Calculated properties

| formula | symmetry | system | functional | net spin moment of the cell [μB] | largest spin moment on one atom [μB] |
|---|---|---|---|---|---|
| magnesium iodide | - | Te_I defect in a sheet, 1-in-24 replacement | PBE | 1 | 0.328 |
| CaFCl | No. 194 | Sc_Ca defect, 1-in-8 replacement | r2SCAN+D3(BJ)-ATM | 1 | 0.520 |